DFT results

According to ωB97M-V//ωB97X-D3(BJ), gaseous CH2FCl (name: chlorofluoromethane) has a C 2p share of the extra electron's orbital in the fragmented anion of 83 %, a F 2p share of the extra electron's orbital in the fragmented anion of 11 % and a root-mean-square radius of the extra electron's orbital in the fragmented anion of 1.1 Å.
According to PBEsol on rescaled r²SCAN geometries, C in an interstitial position (C<sub>i</sub>) in TiAl in P4/mmm (most favorable C site, 2 Al + 4 Ti coordination, μ_C = μ(diamond)) (remark: not checked against measurements; run without spin, though r2SCAN would give the crystal moments) has a solution energy (without zero-point energy) of -0.76 eV.
At the DFT (PBEsol) level, wurtzite Al<sub>0.75</sub>Sc<sub>0.25</sub>N doped with 8.33% Gd on the cation sites (zero stress, single Al<sub>32</sub>Sc<sub>12</sub>Gd<sub>4</sub>N<sub>48</sub> SQS, monodomain state) (remark: not checked against measurements) shows an elastic constant C11 of 274 GPa, an elastic constant C12 of 144 GPa, an elastic constant C13 of 125 GPa, an elastic constant C33 of 206 GPa and an elastic constant C44 of 87 GPa.
According to a collision-limit estimate on PBE0-D3(BJ), the gas-phase reaction ZnMe2 → ZnMe + Me (remark: not checked against measurements) has a log10 of an upper bound on the high-pressure rate constant in s⁻¹ (200 °C) of -15.2, a log10 of an upper bound on the high-pressure rate constant in s⁻¹ (300 °C) of -9.4 and a log10 of an upper bound on the high-pressure rate constant in s⁻¹ (400 °C) of -5.4.
At the transition-state theory on rev-vdW-DF2//r²SCAN+rVV10 level, the etch step ClF3(g) → ClF (near the surface, with no covalent bond to it) + 2 F (together on the site's own Si), with the surface's Si-Si (the named bond) parted (the first reaction of ClF3 near the Si-Si back bond of (*Si)3SiF) on Si(111) with one F bonded to every outermost Si atom (A = 1.15 nm² per surface cell) (remark: r2SCAN+rVV10 missed its lab check on barriers; a structure isn't fully relaxed; another bond may react more easily) shows a log10 of the rate of crossing the barrier in s⁻¹ (from the gas at 1 Torr, per free site, 25 °C) of 2.4, a log10 of the rate of crossing the barrier in s⁻¹ (from the gas at 1 Torr, per free site, 250 °C) of 2.2, a log10 of the rate of crossing the barrier in s⁻¹ (from the gas at 1 Torr, per free site, 600 °C) of 2.3 and a log10 of the rate constant of crossing the barrier in s⁻¹ (from the adsorbed state, 25 °C) of 11.5.
According to ωB97M-V//r²SCAN+rVV10, the etch step (*O)3Si(OH) + HF(g) + NH3(g) → (*O)2SiF(OH) + *OH + NH3(g) (HF breaking the Si-O back bond, with NH3 as the proton's relay) on amorphous SiO2 with 4.1 OH per nm² (at a site where one Si atom starts bonded to O at 1.60, O at 1.63, O at 1.64, O at 1.64 Å, 1.45 nm² cell) (remark: r2SCAN+rVV10 missed its lab check on barriers; a higher saddle may lie on the way; one patch of a glass that a learned potential made; one site of one small amorphous model; the saddle covers only a later part of the step; the surface is metastable, as it has a lower form) has an activation barrier (from the adsorbed state) of 0.75 eV and a transition-state energy (relative to the separated reactants) of -0.88 eV.
According to HSE06 ΔSCF on r²SCAN geometries, an O atom (neighbours In at 2.17 Å (which has 5 O), In at 2.22 Å (5 O), In at 2.28 Å (4 O), In at 2.32 Å (6 O); 3.64 Å from the defect) at an O vacancy (charge 0; the missing O was bonded to 3 In; nearest metals In at 1.5 Å, In at 1.8 Å, In at 3.0 Å, In at 3.6 Å and In at 3.7 Å) in In<sub>2</sub>O<sub>3</sub> (amorphous) (remark: not checked against measurements; a learned potential made the glass) has a core-level O 1s binding-energy shift (relative to its element's mean in the defect-free film) of 0.31 eV.
According to B3LYP-D4/C-PCM, the aqueous HF<sub>2</sub>⁻ etch step that breaks the Si-O bond of SiF<sub>3</sub>-OB(OH)<sub>3</sub>⁻ (borosilicate glass model cluster) (extra explicit waters: 3, etchant: 1 M, mechanism: associative) (remark: this method missed its lab check; continuum solvation is poor at so high a charge) has a Gibbs energy rise at 25 °C (between the two points that set ωB97M-V's barrier) of 33.9 kJ/mol.
According to rev-vdW-DF2, C in place of one Ti atom 4.2 Å below the TiN(100) surface (C relaxes off the site) (remark: this method missed its lab check on pure metals; run without spin, though it may be magnetic) has a substitution energy (C taken from gaseous CH4 minus 2 H2, Ti returned to solid Ti) of 8.34 eV.
According to r²SCAN + T-matrix and Boltzmann transport, Y on the B site (Y<sub>B</sub>) in BN in F-43m (charge state q = 0) (remark: this method missed its lab check) has a threshold defect concentration (lowering the lattice thermal conductivity at 300 K by 10%) of 2.5e+18 cm⁻³ and a threshold defect concentration (lowering the lattice thermal conductivity at 300 K by 50%) of 4.1e+19 cm⁻³.
At the r²SCAN+rVV10 level, a shorted capacitor of tetragonal (P4mm) PbTiO3 (001) between Ir-ended IrAl(001) electrodes (16 cation planes thick, ending in TiO2 below and PbO above, CsCl-type IrAl strained to fit the film, abrupt single-domain model, at the bottom electrode) (remark: this method missed its lab check; the electrode is strained by up to 8.3%; carriers spilled into the film in r2SCAN+rVV10, so barriers and fields reflect a pinned band edge, not the interface; includes any change in the interface's bonding) shows a change in the electron barrier on polarization switching (pointing away from the electrode minus toward it) of 1.02 eV, a change in the electron barrier on polarization switching (pointing away from the electrode minus toward it, scaled to a thick film) of 1.10 eV and an effective screening length of 0.053 Å.
At the r²SCAN+SOC + Boltzmann transport with a constant mean free path level, monoclinic CoGe (r2SCAN-relaxed structure, b < c < a) (remark: the same calculation in r2SCAN missed its lab check; so anisotropic that a polycrystal's value can lie far from the mean) shows an apparent carrier density from the size of the mean Hall coefficient at 295 K of 11.8 ×10²² cm⁻³ and a Hall mobility at 295 K per nm of mean free path of 0.439 cm²/(V s).
At the HSE06 ΔSCF on r²SCAN+rVV10 geometries level, a C atom (in C6H19N2Si, which has no bond to the surface; bonded to 3 H and N; C-N 1.49 Å; one of 3 alike) of reacted SiMe2(NMe2)2 (turned into C6H19N2Si (with H from the slab, with no bond to the surface)) on surface-hydroxylated anatase TiO<sub>2</sub>(001) (4.7 OH_t/nm²) (adsorbed at an areal density of 0.78/nm²) (remark: not checked against measurements; the real surface's full reconstruction is left out; other products may be lower) shows a core-level C 1s binding-energy shift (relative to C bonded to 3 H and N in gaseous SiMe2(NMe2)2) of 1.04 eV.
According to HSE06-D3(BJ)//r²SCAN+rVV10, the reaction O-[C3H9Si]* + Hf(NMe2)4 → O-Hf(NMe2)3* + [C3H9Si]NMe2 (Hf(NMe2)4 = tetrakis(dimethylamido)hafnium) at a full inhibitor layer of (dimethylamino)trimethylsilane (bound by SiMe3(NMe2) + H* → SiC3H9* + C2H7N; 3.9 per nm²), less one molecule per cell, on non-crystalline Ta<sub>2</sub>O<sub>5</sub> with 4.7 surface OH groups per square nanometer (slab cell with a surface area of 1.27 nm²) (remark: not checked against measurements; from a constrained structure, not a true saddle; one patch of a glass that a learned potential made; the slab has a lower form) has a transition-state energy (relative to the separated reactants) of 1.39 eV and an activation barrier (from the adsorbed state) of 2.09 eV.
At the DD-r²SCAN level, a complex of substitutional B and substitutional Si (B<sub>C</sub>–Si<sub>C</sub>) in diamond (C) (lowest-energy structure taken separately for each charge) (remark: the pair may not be bound) shows a relaxation volume (charge -1, Fermi level at the valence band top) of 10.7 Å³, a relaxation volume (charge -1, Fermi level at the conduction band bottom) of 9.8 Å³, a slope of the formation energy with tensile biaxial strain in the (001) plane (charge -1, Fermi level at the valence band top) of -560 meV/%, a slope of the formation energy with tensile strain under uniaxial stress along [110] (charge -1, Fermi level at the valence band top, minimum over orientations) of -279 meV/% and a slope of the formation energy with tensile strain under uniaxial stress along [110] (charge -1, Fermi level at the valence band top, maximum over orientations) of -275 meV/%.
According to DD-PBE0 on HSE06 geometries, As on the O site (As<sub>O</sub>) in baddeleyite-type HfO<sub>2</sub> (charge 0, spin 1/2, on the O site with 3 Hf at a mean 2.08 Å, about C1 symmetry, nucleus: O with 4 Hf at 2.16 to 2.24 Å, 2.79 Å from the atom with the most spin) (remark: this charge is never the stable one) has an isotropic ¹⁷O hyperfine coupling a of -42.6 MHz, an axial ¹⁷O hyperfine coupling b (A∥ = a + 2b) of -10.1 MHz, a quadrupole coupling eQVzz/h of ¹⁷O of -0.51 MHz and a net spin on the atom (in its Voronoi cell) of 0.078 electrons.
At the harmonic transition-state theory on rev-vdW-DF2 level, the reaction CH3OH* → CH3* + OH* on Rh(111) precovered with 1.9 acac per nm² (1.57 nm² cell, acac: acetylacetonate) (remark: this method missed its lab check on clean surfaces' barriers) shows a log10 of the forward rate constant in s⁻¹ (200 °C) of -5.6, a log10 of the forward rate constant in s⁻¹ (300 °C) of -2.3, a log10 of the forward rate constant in s⁻¹ (400 °C) of 0.0, a log10 of the backward rate constant in s⁻¹ (300 °C, per site at unit coverages) of -3.4 and a log10 of the reaction probability per collision from the gas (300 °C, if the layer doesn't block it) of -11.4.
According to DFT (r2SCAN), polar o-ZrO<sub>2</sub> with 12.5% of the cations replaced by Y and 3.12% of the O sites left vacant as compensation ((111) thin film under 0% epitaxial strain, equal biaxial, one Zr<sub>28</sub>Y<sub>4</sub>O<sub>62</sub> SQS supercell, single-domain, Cartesian 1 along the longest lattice vector of the polar cell, 3 along +P with fluorite as the zero of polarization) (remark: not checked against measurements; a more distorted form of the stress-free polar phase is lower) has an elastic constant C44 of 69 GPa, an elastic constant C55 of 64 GPa and an elastic constant C66 of 95 GPa.
At the r²SCAN+rVV10 level, the non-polar Pbcn phase of HfO<sub>2</sub> with 6.25% of the cations replaced by Sn (stress-free, Hf<sub>30</sub>Sn<sub>2</sub>O<sub>64</sub> SQS supercell, one configuration) (remark: not checked against measurements) shows an energy relative to the polar Pca21 phase of 41.8 meV per formula unit.
According to transition-state theory on r²SCAN+rVV10 (no better than guessing on published processes), the initial uptake of MoCl5 after the inhibitor butylphosphonic acid (100 Pa; a layer with a one-molecule gap in each cell wherever it stays) on clean TiN(100) vs. a-SiO<sub>2</sub> with 4.1 OH/nm² (10 Pa precursor partial pressure) (remark: this method missed its lab check on sticking probabilities; first steps on ideal surfaces, not a film's selectivity; one patch of a glass that a learned potential made; the limits are for a further step that takes 1 s or no time; the slab has a lower form; this approach missed its lab check on selectivity; uptake on TiN(100) is rough) has a lower limit of log10 of the uptake rate on TiN(100) over that on SiO2 (400 °C) of -0.7, a lower limit of log10 of the uptake rate on TiN(100) over that on SiO2 (550 °C) of -1.4, a upper limit of log10 of the uptake rate on TiN(100) over that on SiO2 (400 °C) of 0.8 and a upper limit of log10 of the uptake rate on TiN(100) over that on SiO2 (550 °C) of 0.1.
At the DFT (PBEsol) level, wurtzite GaN doped with 16.7% Y on the cation sites (film orientation (0001), -3% biaxial strain, Ga<sub>40</sub>Y<sub>8</sub>N<sub>48</sub> simulation cell, one quasi-random structure) (remark: not checked against measurements) shows an electromechanical coupling kt² of 1.2 %.
At the ωB97M-V//ωB97X-D3(BJ) level, the gas-phase dissociative ionization e⁻ + ZnMeBr → ZnMe⁺ + Br + 2 e⁻ (remark: not checked against measurements) shows a thermochemical threshold energy at 0 K of 11.32 eV.
At the LAK level, Al on Ti's site in a stack of monoclinic HfO<sub>2</sub>(001) between TiN(111) electrodes (in the outermost electrode layer at interface 1, site coordinated by 1 Hf, 3 N and 1 O, areal density 6.3×10¹³ cm⁻²) (remark: one site in one model; not checked against measurements) shows a formation energy at the electrode's Fermi level (against fcc Al and hcp Ti) of 1.21 eV.
At the LAK on r²SCAN geometries level, an O atom (bonded to 4 In at 2.14 to 2.63 Å) in amorphous InGaZnO_x (In/Ga/Zn molar ratio 4/1/1) (defect-free, melt-quenched sample 2) (remark: such values missed their lab check; a learned potential made the glass) shows a quadrupole coupling C_Q of ¹⁷O of -1.41 MHz.
At the RPBE//r²SCAN+rVV10 level, the reaction Ni* + 2 Cl* + 2 PMe3(g) → Ni vacancy + NiCl2(PMe3)2(g) at a top Ni atom (originally bonded to 5 Cl) on (10-14)-oriented NiCl<sub>2</sub> surface (A = 1.44 nm² per surface cell) (remark: not checked against measurements; another spin state is close in energy; its electronic state is in doubt) shows an overall reaction energy per atom removed of -1.03 eV.
According to r²SCAN-D4//ωB97X-D3(BJ), gaseous Ta(NH2) (name: amidotantalum) (remark: the singlet is spin-contaminated, so the true gap is probably about twice this) has an electronic energy of the singlet relative to the triplet of 0.32 eV.
According to harmonic transition-state theory on optB88-vdW//rev-vdW-DF2, the reaction MoH(Cp)* → MoH* + (Cp)* on Si-terminated tetragonal MoSi2(112) (remark: the same calculation in rev-vdW-DF2 missed its lab check on barriers; the surface itself rearranges; no saddle, and the path may rise further) has a log10 of the backward rate constant in s⁻¹ (300 °C, per site at unit coverages) of 13.0.
According to r²SCAN + Landauer transport, the asymmetric 61° grain boundary (1 -1 0 1)/(8 -3 -5 -7) in hcp Ru (remark: this method missed its lab check; a form of nearly equal energy has another resistance) has a specific resistance of 0.760 fΩ m², a mean electron reflection probability (incident from the (1 -1 0 1) grain) of 55.0 %, a mean electron reflection probability (incident from the (8 -3 -5 -7) grain) of 55.9 % and a Landauer conductance per area of 0.7300 ×10¹⁵ S/m².
At the DFT (r2SCAN) level, a nitrogen–silicon divacancy (Va<sub>N</sub>–Va<sub>Si</sub>) in beta-Si<sub>3</sub>N<sub>4</sub> (3-fold Si-coordinated N site, mean distance 1.74 Å, total magnetic moment 0 μB for q = -1 and 1 μB for q = -2, metastable configuration for q = -2) (remark: one charge is never the lowest (negative U); one vibration describes it poorly; from an extrapolated curve; such values missed their lab check) shows a Huang Rhys factor (charge -1, from the geometry of charge -2) of 18.
According to r²SCAN+rVV10, platinum cluster (n = 3) on a bare AlN(10-10) substrate (lowest-energy geometry found, no chemical reaction with the support) (remark: this method missed its lab check) has a binding energy per atom against isolated adatoms (positive if bound) of 0.55 eV, an energy to detach one atom as an isolated adatom of 1.03 eV, an energy per atom relative to the bulk metal of 1.33 eV and a binding energy per atom against free atoms (positive if bound) of 4.78 eV.
At the ωB97M-V/SMD//B3LYP-D4 level, water attack on cluster-modeled SiCN (Si(CH<sub>3</sub>)<sub>2</sub>(NH<sub>2</sub>)-NHSiH<sub>3</sub>) with Si-N bond rupture in aqueous solution (model with 3 extra explicit waters, reacting directly in pure water without forming an adduct) (remark: this method missed its lab check; a lower path may exist; ωB97M-V's Si-N barriers are far below those from measured etch rates) shows a Gibbs energy barrier at 25 °C (largest rise from the reactants or any minimum reached first) of 117.2 kJ/mol and a log10 of the Eyring rate per bond in s⁻¹ (25 °C, in pure water) of -7.7.
According to RPBE//rev-vdW-DF2, the reaction Ni(dmap)2(g) + 2 SiH4(g) → NiSi2(s) + 2 CH3N(CH3)CH2C(CH3)O(g) + 5 H2(g) (dmap: 1-dimethylamino-2-propoxide) (remark: this method missed its lab check, putting depositions too far uphill) has an electronic reaction energy of -0.79 eV, a reaction free energy with each gas at 1 bar (200 °C) of -4.06 eV, a reaction free energy with each gas at 1 bar (300 °C) of -4.65 eV and a reaction free energy with each gas at 1 bar (400 °C) of -5.25 eV.